First-principles data

We ran RPBE//r²SCAN+rVV10 on the etch step (*O)3SiF + FNO(g) → (*O)2SiF2 + *ONO (FNO breaking the Si-O back bond) on non-crystalline SiO<sub>2</sub> bearing 4.1 fluorine atoms per nm² (Si site with initial bond lengths Si-F 1.56 Å and Si-O 1.61, 1.62, 1.64 Å, breaking the 1.64 Å bond, 1.45 nm² cell) (remark: not checked against measurements; one patch of a glass that a learned potential made; one site of one small amorphous model; the surface is metastable, as it has a lower form) and found that its ΔE<sub>ads</sub> prior to reaction (< 0 when bound) is 0.44 eV and its reaction energy from separated reactants to product is -1.08 eV. When the reaction S-H* + TiCl4 → S-TiCl3* + HCl (first ligand exchange) on Ge(100)-(2×1), with one SH and one H on each dimer, and every SH on the same side of the row (1.28 nm² cell) is calculated with r²SCAN+rVV10 (remark: not checked against measurements), the adsorption energy of the reactant before it reacts (negative values mean binding) is -0.48 eV, the ΔE<sub>rxn</sub> from the separated reactants to the separated products is 0.26 eV, the reaction energy ΔE, separated reactants → separated products, at the most favorable site found is 0.15 eV, the energy change from separated reactants to products still adsorbed on the surface is 0.23 eV and the desorption energy of the gaseous product is 0.02 eV. We ran HSE06-D3(BJ)//r²SCAN+rVV10 on the reaction GeH3CH3(g) → GeH2CH3* + H* (dissociative adsorption; GeH2CH3 goes to the Si rest atom and H to the Si adatom) at an adatom and the nearest rest atom (bare Si and bare Si) on clean Si(111)-2x2, adatom model (1.54 nm² supercell) (remark: not checked against measurements) and found that its adsorption energy of the reactant before it reacts (negative values mean binding) is -0.48 eV and its reaction energy relative to the separated reactants is -2.36 eV.